Formula & System & Method & Remark & Decimal logarithm of the gas-phase pressure in bar at 25 °C & Decimal logarithm of the gas-phase pressure in bar at 100 °C & Decimal logarithm of the gas-phase pressure in bar at 400 °C \\
\hline
excess chlorine atom in a-Ru$_{80}$P$_{20}$ & gas-phase Cl$_2$ in equilibrium with the half-filled most stable site, ideal-gas approximation, mean over simulation cells & r2SCAN meta-GGA & not checked against measurements; a most stable site has a host atom moved to another place, and a lower one may have been missed; a site's energy may be too low, if the glass itself settled; a learned potential made the glass & 67.9 & 56.2 & 35.2 \\